[r2SCAN] AgSc3Ru2Te3 (space group Imm2, No. 44): E_form = -0.71 eV/atom
[r2SCAN+rVV10] Li2CdI4 (space group R3m, No. 160): E_form = -1.04 eV/atom
[PBE] Y(OH)3 (space group R3c): E_form = -1.91 eV/atom; vs experiment: Y(OH)3 (hexagonal, P63/m): formation enthalpy -1431 kJ/mol
[r2SCAN] CaNi4Mn3O8 (space group R-3m, No. 166): largest local moment = 4.11 μ_B, saturation magnetic polarisation Js = 0.36 T, energy of the lowest non-ferromagnetic order relative to the ferromagnetic state = -117 meV per magnetic atom
[r2SCAN] LiFe2As2 (space group P4mm, No. 99): magnetic moment per atom = 0.00 μB per atom
[r2SCAN+U] CrMo2O8 (space group C2/m): largest local moment = 1.65 μ_B, saturation magnetic polarisation Js = 0.00 T, energy of the lowest non-ferromagnetic order relative to the ferromagnetic state = -4 meV per magnetic atom
[r2SCAN+rVV10] K2AgAs (space group Cmcm): B0 = 25 GPa
[r2SCAN] LaMnCoSi2 (space group P4/nmm, No. 129): average volume per atom = 17.3 A^3/atom
[PBE] PbB2O4 (lead metaborate) (space group C222, No. 21): theoretical Eg = 1.84 eV
[r2SCAN+rVV10] YSb (yttrium antimonide) (space group P63/mmc, No. 194): smallest principal plasma frequency = 1.42 eV, largest plasma energy ħω_p along any direction = 1.89 eV, Fermi velocity (RMS average) = 5.52 10⁵ m/s, ρλ product = 94.2 10⁻¹⁶ Ω m², best-axis resistivity scaling figure of merit ρ0 × λ = 82.0 10⁻¹⁶ Ω m², ρ × λ (worst-case axis) = 134.3 10⁻¹⁶ Ω m²
[r2SCAN] Na2CoO3 (space group Cc, No. 9): magnetic moment per atom = 0.00 μB per atom
[r2SCAN] TaNbO4I2 (space group P21/m): average volume per atom = 19.8 A^3/atom
[PBE] Ce2CoIn8 (space group P4/mmm, No. 123): E_form = -0.32 eV/atom
[PBE] BaCa6Cu (space group Cmcm): magnetic moment per atom = 0.00 μB per atom
[r2SCANh] KMnTe2 (space group I-4m2): magnetic moment per atom = 1.00 μB per atom
[r2SCAN+rVV10] CsClF2 (space group I4/mcm): average volume per atom = 22.3 A^3/atom
[r2SCAN] BaCoO2 (space group Cmce, No. 64): E_form = -1.98 eV/atom
[r2SCAN] LuMoO4(OH) (space group P21/c, No. 14), gap: HSE06, wavelength: 589, thickness: 500: theoretical EP at the smallest direct gap = 0.00 eV
[r2SCAN] Li2Gd2GaGe (space group P-6m2): B0 = 57 GPa
[r2SCAN+U] Li4MnCrO6 (space group C2) (remark: the magnetic order is undecided): largest local moment = 2.61 μ_B, saturation magnetic polarisation Js = 0.00 T, energy of the lowest non-ferromagnetic order relative to the ferromagnetic state = 0.0 meV per magnetic atom
[r2SCAN+rVV10] Ba4CuO5 (space group Cmcm): calculated density = 6.02 g/cm3, energy above the convex hull of competing phases = 22 meV/atom, cohesive energy per atom = 5.19 eV/atom
[r2SCAN+U] NiFe2TiO6 (space group R3, No. 146): theoretical direct gap Eg^dir = 2.59 eV
[r2SCAN+rVV10] 1T-manganese diselenide (space group P-3m1, No. 164): theoretical Eg = 0.00 eV
[r2SCAN+U] MgMoO3 (space group Cc, No. 9): largest local moment = 1.13 μ_B, saturation magnetic polarisation Js = 0.43 T, energy of the lowest non-ferromagnetic order relative to the ferromagnetic state = 1.9 meV per magnetic atom